compound; symmetry; system; theory; result
TlHgScBr6; P312; -; r²SCAN+rVV10; me* 1.20 m₀
La10Si8O3; P6/mmm; -; r2SCAN; "plasma frequency 1.93 eV; vF,rms 2.61 ×10⁵ m/s; ρλ 37.8 ×10⁻¹⁶ Ω m²; smallest principal plasma frequency 1.71 eV; maximum plasma frequency 2.31 eV; ρ0λ along the best axis 32.3 ×10⁻¹⁶ Ω m²"
As1 Be1 P1 Sn1; Cc; -; r2SCAN; "DOS-weighted average of E − E_VBM over occupied As 4p states -2.93 eV; phosphorus 3p occupation number per atom 3.6; DOS-weighted average of E − E_VBM over occupied P 3p states -3.23 eV"
Rb3Y3NpO8; R-3m; -; r²SCAN+U; saturation magnetic polarisation Js 0.13 T
Fe8 Hf3 Sn1; R3m; -; r2SCAN; formation energy -0.20 eV/atom
Ag2 Ba1 F8 Hf1; P2/m; -; r2SCAN; "effective electron mass at 7° to the a direction 0.65 m₀; effective electron mass m*e (⊥ to that direction) 0.58 m₀"
Ag3 Ca2 Y1; P4/mmm; -; r2SCAN; "minimum Y–Ag interatomic distance 3.09 angstrom; minimum Ca–Ag interatomic distance 3.19 angstrom"
AgNbO3; Pbcm; -; r2SCAN; energy spacing of the two uppermost valence bands 0.00 eV
VS2Cl2; C2/m; -; r²SCAN+rVV10 shifted to the HSE06 gap; "calculated absorption onset energy minus bandgap 0.29 eV; direct absorption onset at α = 10 μm⁻¹ 3.64 eV; direct-transition absorption coefficient α(589 nm) 0.00 per μm; photovoltaic efficiency limit of a 0.5 μm film from direct optical transitions 6.8 %"
Ga1 Yb2; Pnma; -; r2SCAN; "interband contribution to ε2 at 3 eV 9.7; interband contribution to ε2 at 5 eV 5.8"
GdCu4Au; F-43m; 197Au Mössbauer spectrum; r2SCAN; quadrupole splitting ΔEQ of Au 0.00 mm/s
C22H36CdN6O10S4; P-1; -; r²SCAN+rVV10; "nitrogen 2p occupation number per atom 2.7; DOS-weighted average of E − E_VBM over occupied N 2p states -6.44 eV; hydrogen 1s occupation number per atom 0.7; DOS-weighted average of E − E_VBM over occupied H 1s states -5.61 eV; cadmium 4d occupation number per atom 10; DOS-weighted average of E − E_VBM over occupied Cd 4d states -7.10 eV"
O6 Re1 Sr2 Zn1; I4/m; -; r2SCAN; "minimum Re–O interatomic distance 1.90 angstrom; minimum Zn–O interatomic distance 2.07 angstrom; minimum Sr–O interatomic distance 2.60 angstrom"
C3 La2 W1; Cmce; -; r2SCAN; "density of states effective mass for electrons 0.42 m₀; effective density of states at the conduction band edge at room temperature 6.8e+18 cm^-3; gap to the next-higher conduction band 0.27 eV; mh 0.65 m₀; density of states effective mass of holes 1.0 m₀; effective density of states in the valence band at room temperature 2.7e+19 cm^-3"
Cu2 Mg3 Rh1; P4/mmm; -; r2SCAN; "interband contribution to ε2 at 0.5 eV 81; interband contribution to ε2 at 0.75 eV 65; interband contribution to ε2 at 1 eV 30; interband contribution to ε2 at 1.25 eV 25; interband contribution to ε2 at 1.5 eV 19; interband contribution to ε2 at 2 eV 10"
Al3 Cu1 Y3; C2/m; -; r2SCAN; "yttrium 4d occupation number per atom 2.0; centroid of the occupied Y 4d PDOS (EF = 0) -1.51 eV; copper 3d occupation number per atom 9.7; centroid of the occupied Cu 3d PDOS (EF = 0) -3.21 eV; aluminum 3p occupation number per atom 2.5; centroid of the occupied Al 3p PDOS (EF = 0) -1.81 eV"